tetragonal BaMg<sub>4</sub>Sn<sub>2</sub>Si [P4/mmm]; HSE12; computed band gap: 0.00 eV
SrRh3Sn2 [P6mm]; LDA; computed band gap: 0.00 eV
monoclinic SnPbGe<sub>3</sub>Si<sub>3</sub> [Pm], +0.8% biaxial strain in the (001) plane; PBEsol0; computed band gap: 0.93 eV
Ca2Rh3Zn [R-3m]; r2SCAN+SOC; computed band gap: 0.00 eV
orthorhombic YGa [Cmcm], on the lattice of YSi; HSE06; computed band gap: 0.00 eV
orthorhombic PtRh<sub>2</sub>Cd [Cmmm], on the lattice of PtRh2Zn; PBEsol+DMFT; computed band gap: 0.00 eV
CdHg3STe3 [Amm2], +1.6% biaxial strain in the (001) plane; LDA (remark: doubtful: so small a gap may close between the k-points); computed band gap: 0.03 eV
Zr8CuAgGa2 [P422]; HISS; computed band gap: 0.00 eV
rhombohedral Fe<sub>7</sub>Co [R-3m]; HSE06; computed band gap: 0.00 eV
CaCu2O4 [Pmna]; DD-r2SCANH; computed band gap: 2.59 eV
trigonal BaNiZnCl<sub>6</sub> [P312]; HSE06; computed band gap: 4.53 eV
cubic Ca<sub>3</sub>SbCl<sub>3</sub> [Pm-3m]; evGW0@PBEsol; computed band gap: 3.96 eV